Calculated properties

We ran HSE on O_S in free-standing puckered monolayer GeS (remark: an unsure charge correction; such values missed their lab check) and found that its E(-/2-) - E_VBM is 2.54 eV, its E_CBM - E(-/2-) is -0.08 eV and its (-1/-2) charge transition level relative to the vacuum level is -3.05 eV.
We ran r2SCAN+rVV10 on a free-standing (001) film of 6 cation layers cut from polar orthorhombic (Pca21) Hf0.5Zr0.5O2 (polar axis c, Hf and Zr in alternate planes, with 2 HCl taken up on each face per 26 Å² cell, faces named by its polarization as cut) (remark: not checked against measurements; the film left that phase as it relaxed, and what it became depends on the search) and found that its surface excess energy per unit area relative to the parent crystal and gaseous HCl at 0 K, averaged over both sides is -0.187 J m-2 and its ΔE vs. bulk m-phase (P21/c) and free HCl at 0 K is -12.0 meV per cation.